First-principles data

According to r2SCAN ΔSCF, the nearest metal to an H on metal at an O vacancy holding one H (charge -1; with two electrons trapped on metals) in InGaZnO4 (amorphous, low density, 4.75 g/cm³) (remark: not checked against measurements; a learned potential made the glass; some sites may ionize in a larger cell; most sites are probably less stable than at charge +1) has a 1-standard-deviation spread of the Zn 2p XPS chemical shift over the 4 sites at which that atom is zinc of 0.48 eV.

According to HSE06 ΔSCF on r2SCAN geometries, a metal with a share of the trapped electrons at an O vacancy holding one H (charge -1; with two electrons trapped on metals) in amorphous In-Ga-Zn oxide (In:Ga:Zn = 5:1:6) (remark: not checked against measurements; a learned potential made the glass; most sites may ionize in a larger cell; most sites are probably less stable than at charge +1) has a 1-standard-deviation spread of the Zn 2p XPS chemical shift over the 5 sites at which that atom is zinc of 0.19 eV.

According to HSE06 ΔSCF on r2SCAN geometries, the nearest metal to an H on metal at an O vacancy holding one H (charge -1; with two electrons trapped on metals) in a-GaZnO (Ga:Zn = 1:5) (remark: not checked against measurements; a learned potential made the glass; some sites may ionize in a larger cell; most sites are probably less stable than at charge +1) has a 1-standard-deviation spread of the Zn 2p XPS chemical shift over the 5 sites at which that atom is zinc of 0.34 eV.

According to r2SCAN ΔSCF, a metal with a share of the trapped electrons at an O vacancy holding one H (charge -1; with two electrons trapped on metals) in amorphous In-Ga-Zn oxide (In:Ga:Zn = 1:3:2) (remark: not checked against measurements; a learned potential made the glass; most sites may ionize in a larger cell; some sites include a lasting rearrangement of the glass; most sites are probably less stable than at charge +1) has a 1-standard-deviation spread of the Zn 2p XPS chemical shift over the 5 sites at which that atom is zinc of 0.52 eV.

According to LAK ΔSCF on r2SCAN geometries, the metal atom (of those within 4 Å) whose 1s level changes most at an O vacancy (charge +2) in a-InZnO (In:Zn = 1:1) (remark: not checked against measurements; a learned potential made the glass; some sites include a lasting rearrangement of the glass) has a 1-standard-deviation spread of the Zn 2p XPS chemical shift over the 9 sites at which that atom is zinc of 0.32 eV.

At the LAK ΔSCF on r2SCAN geometries level, the metal atom (of those within 4 Å) whose 1s level changes most at interstitial H (charge +1) in amorphous In-Zn oxide (In:Zn = 1:2) (remark: not checked against measurements; a learned potential made the glass; some sites aren't minima in HSE06; some sites include a lasting rearrangement of the glass) shows a 1-standard-deviation spread of the Zn 2p XPS chemical shift over the 4 sites at which that atom is zinc of 0.29 eV.